## wurtzite ZnO (11-20) slab model (space group P63mc, 10 cation layers, no substrate), with 1 × (O replaced by NH) on each face per 29 Å² cell
r2SCAN+rVV10 results
remark: not checked against measurements
tensile surface stress along the 5.20 Å in-plane lattice vector (compression negative): -1.18 N/m
τ⊥ (surface stress normal to the 5.20 Å cell edge, tension positive): -0.23 N/m
magnitude of the surface shear stress along the 5.20 Å cell edge: 0.00 N/m

## a free-standing (100) film of 10 cation layers cut from tetragonal (P42/nmc) ZrO2, indexed on a 3.6 × 3.6 × 5.2 Å cell, bare
r2SCAN+rVV10 results
remark: not checked against measurements; it may have no barrier to the lower form; only metastable
tensile surface stress along the 5.20 Å in-plane lattice vector (compression negative): 1.42 N/m
τ⊥ (surface stress normal to the 5.20 Å cell edge, tension positive): 8.45 N/m
magnitude of the surface shear stress along the 5.20 Å cell edge: 0.11 N/m